Calculated properties

GeSiO4 [P-421m], (001) surface, 16.8 Å film by r²SCAN -> mean distance to the nearest neighbour 1.792 Å, distance between the film's outermost nuclei 15.46 Å, shortest distance between two atoms 1.742 Å
Ba2PtAl intermetallic [R3m], (11-20) surface, 4.4 Å film by r²SCAN -> mean distance to the nearest neighbour 2.777 Å, distance between the film's outermost nuclei 3.014 Å, shortest distance between two atoms 2.445 Å
Cs2NiPo2 [Immm], (1 0 0) surface, 7.9 Å film by r²SCAN -> mean distance to the nearest neighbour 2.932 Å, distance between the film's outermost nuclei 7.337 Å, shortest distance between two atoms 2.423 Å
WZnAl2 intermetallic [I-4m2], (1 0 0) surface, 7.4 Å film by r²SCAN -> mean distance to the nearest neighbour 2.585 Å, distance between the film's outermost nuclei 5.706 Å, shortest distance between two atoms 2.556 Å
Be2HgZnS4 (beryllium mercury zinc sulfide) [Cm], (0 1 0) surface, 5.5 Å film by HSE -> mean distance to the nearest neighbour 2.129 Å, distance between the film's outermost nuclei 4.333 Å, shortest distance between two atoms 2.022 Å
Hf3O (hafnium oxide) [P6_322], (11-20) surface, 8.3 Å film by r²SCAN -> mean distance to the nearest neighbour 2.216 Å, distance between the film's outermost nuclei 7.017 Å, shortest distance between two atoms 2.125 Å
CaAu3Zn3 intermetallic, (0001) thin film, about 10 Å thick (on the ordered crystal's own axes), with Sr for the outermost Ca by GGA-PBEsol -> mean distance to the nearest neighbour 2.604 Å, height between the outermost atoms 9.727 Å, distance from a replaced site to the nearest atom of the rest of the film 2.989 Å
RbNaTeBr6 [P312], (11-20) surface, 3.7 Å film by GGA-PBEsol -> mean distance to the nearest neighbour 2.797 Å, distance between the film's outermost nuclei 2.845 Å, shortest distance between two atoms 2.661 Å
Mn2Rh6B (manganese rhodium boride) [Fm-3m], (1 1 1) surface, 17.9 Å film by r²SCAN -> mean distance to the nearest neighbour 2.188 Å, distance between the film's outermost nuclei 15.84 Å, shortest distance between two atoms 2.010 Å
Rh7Al3 intermetallic [C2/m], (1 1 0) surface, 7.8 Å film by r²SCAN -> mean distance to the nearest neighbour 2.486 Å, distance between the film's outermost nuclei 6.591 Å, shortest distance between two atoms 2.434 Å
Sc5BiTe4 (scandium bismuth telluride) [Immm], (0 1 0) surface, 8.8 Å film by r²SCAN -> mean distance to the nearest neighbour 2.856 Å, distance between the film's outermost nuclei 6.407 Å, shortest distance between two atoms 2.726 Å
Sc2RhZn intermetallic [Fm-3m], (1 1 0) surface, 4.6 Å film by r²SCAN -> mean distance to the nearest neighbour 2.590 Å, distance between the film's outermost nuclei 2.457 Å, shortest distance between two atoms 2.531 Å